Computed values

Compound; Symmetry; System; Theory; Remark; Result
HfTaSe3Te; P3m1; -; vdW-DF2; -; density of states within about 0.2 eV of the Fermi level 0.530 states/eV per atom
Tl4CdHgSi2Se8; P-42m, No. 111; -; SCAN; -; mean electron mass 0.42 electron masses
Cu2SrSe2; P-3m1; -; PBEsol; without LO-TO splitting; top optical phonon 190 cm⁻¹
AgCuHgSnTe4; I-4, No. 82; +3% [100] uniaxial strain, lateral dimensions fixed; HSE06; -; calculated band gap 0.16 eV
C8H4F2O2; C2/c; -; HSE06+D3(BJ); -; calculated smallest direct gap 5.124 eV
Cu2NbVO6 (copper niobium vanadium oxide); R3, No. 146; -3% axial strain in the [0001] direction; HSE06; doubtful; mean electron mass 2.84 electron masses
intermetallic Rh3Cu2Ag2; I4mm, No. 107; -; r2SCAN; -; net moment 0.05 μB per atom
intermetallic HfAu2; I4/mmm, No. 139; -; WC; without LO-TO splitting; top optical phonon 153 cm⁻¹
NaCrHfTe4 (sodium chromium hafnium telluride); Cm, No. 8; FM; r2SCAN; -; energy of formation -0.84 eV per atom
intermetallic MnPd2Ga; Fm-3m, No. 225; -; TM; -; calculated band gap 0.00 eV
Cu2CdGeSe2Te2; Fmm2, No. 42; -; PET-MAD-S 1.6 (machine-learned potential); -; volume 25.9 Å³ per atom
intermetallic Co2Pt2Ni3; R-3m, No. 166; -; PET-OMat-S (machine-learned potential); -; bulk modulus 209 GPa
C3H5AuIN; P21/m, No. 11; -; r2SCAN+D3(BJ); -; volume 14.5 Å³ per atom
intermetallic Y2Pd6Al; C2/m, No. 12; -; SG4; -; energy of formation -0.83 eV per atom
intermetallic MgPd4Zn2Ga; Cmmm, No. 65; under an applied pressure of 8 GPa; PBEsol; -; density of states within about 0.4 eV of the Fermi level 0.285 states/eV per atom
intermetallic Nb3Ru; Cmcm, No. 63; -; PBEsol; -; volume 16.3 Å³ per atom